Simulation summary

formula, space group, system, theory, remark, result
CsRbSbF5, Amm2, +0.8% biaxial strain in the (100) plane, DFT-r2SCAN, -, maximum first-shell Rb–neighbour separation r_max 3.465 Å; (100) out-of-plane strain -0.671 %
RbHS, Cmcm, at 1.5 GPa, DFT-r2SCAN, -, maximum first-shell Rb–neighbour separation r_max 3.557 Å; ΔV/V0 -9.367 %
RbSnInBr4Cl2, "C2, monoclinic", -1.6% (001) biaxial strain, DFT-r2SCAN, -, maximum first-shell Rb–neighbour separation r_max 3.494 Å; (001) out-of-plane strain 2.556 %
RbCu2VS4, "Ama2, orthorhombic", "[100], [010] shear strain component = +2.25%", DFT-HSE06, doubtful: a label or description may not fit the structure that was computed, maximum first-shell Rb–neighbour separation r_max 4.374 Å